First-principles data

Q: What does r2SCAN meta-GGA give for ScNi2Ge in R-3m, no. 166?
A: The density is 7.15 g/cm³, the energy above competing phases is 117 meV/atom, the cohesive energy is 4.85 eV/atom and the states at Fermi level is 0.47 per eV per atom.

Q: What does r2SCAN meta-GGA give for radium azide (RaN6) in P-1, no. 2?
A: The net magnetic moment is 0.00 μB/atom.

Q: What does r2SCAN meta-GGA give for RbPbYF6 in P-6, no. 174?
A: The density is 6.16 g/cm³ and the cohesive energy is 4.95 eV/atom.

Task: estimate the r2SCAN+U result for CsCrO3Br in C2/m.
Answer: volume 24.9 Å³/atom

Task: estimate the r2SCAN+rVV10 result for K2AgF6 in I4/mmm, no. 139.
Answer: net magnetic moment 0.00 μB/atom

Q: What does r2SCAN meta-GGA give for MoCrP2 in P63/mmc?
A: The calculated band gap is 0.00 eV.

Q: What does r2SCAN+rVV10 give for Ba(OH)2·H2O in Pm?
A: The formation energy is -1.63 eV/atom.
As measured, Ba(OH)2(H2O) (phase not stated) has a formation enthalpy of -298.4 kcal/mol (298 K).

Q: What does GGA-PBE give for MgCoRh2 in Fm-3m, no. 225?
A: The net magnetic moment is 0.90 μB/atom.

Task: estimate the HSE06 hybrid DFT result for orpiment (arsenic trisulfide).
Answer: calculated band gap 2.72 eV
In experiments on it, the band gap is 2.5 eV (monoclinic).

Task: estimate the GGA-PBE result for PtBeAl3 in P3m1, no. 156.
Answer: net magnetic moment 0.00 μB/atom

Task: estimate the r2SCAN meta-GGA result for Mn4Ni7Ga4 in P-43m.
Answer: net magnetic moment 1.23 μB/atom

Q: What does r2SCAN meta-GGA give for RbKLaNbO5 in P4/nmm, no. 129?
A: The density is 4.62 g/cm³, the energy above competing phases is -5 meV/atom and the cohesive energy is 5.80 eV/atom.

Q: What does r2SCAN meta-GGA give for LiLaPtAs2 in P4/nmm, no. 129?
A: The net magnetic moment is 0.00 μB/atom.

Q: What does r2SCAN+D4 give for Hg7Al2Cl8 in P-1, no. 2?
A: The density is 6.16 g/cm³.

Task: estimate the r2SCAN+U+rVV10 result for ZnFeInO4 in P2/m.
Answer: calculated least direct gap 2.41 eV

Task: estimate the r2SCAN+U result for MnFeO2 in P4/mmm, no. 123.
Answer: formation energy -1.68 eV/atom

Task: estimate the r2SCAN meta-GGA result for W2MoN2 in R-3m, no. 166.
Answer: formation energy -0.37 eV/atom

Q: What does r2SCAN meta-GGA give for Mn2FeGe2 in Pmma, no. 51?
A: The formation energy is -0.10 eV/atom.

Task: estimate the r2SCAN meta-GGA result for HfMnRh2 in P4/mmm, no. 123.
Answer: largest atomic moment 4.07 μB, magnetisation 0.89 T, size of the spin polarisation at Fermi level 55 % and lead of parallel spins over the best other order 25 meV per magnetic atom

Task: estimate the r2SCAN+U+rVV10, Reuss's bound at 300 K result for ferric hydroxide (Fe(OH)3) in Cc, no. 9.
Answer: Reuss bulk modulus at 300 K by r2SCAN+U 58 GPa

Q: What does HSE06 hybrid DFT give for AgAu3I4 in C2/m, no. 12?
A: The calculated least direct gap is 2.54 eV.

Task: estimate the r2SCAN meta-GGA result for Cu3Mg2SbO6 in C2/m.
Answer: density 5.34 g/cm³ and cohesive energy 4.59 eV/atom

Q: What does GGA-PBE give for Sr3Fe2O5Cl2 in I4/mmm, no. 139?
A: The formation energy is -2.09 eV/atom.

Task: estimate the r2SCAN+rVV10 result for sodium superoxide (NaO2) in Immm, no. 71.
Answer: density 2.44 g/cm³, cohesive energy 3.17 eV/atom and states at Fermi level 0.292 per eV per atom
In the lab, NaO2 (cubic, Fm-3m) shows a density of 2.2 g/cm³ (298 K).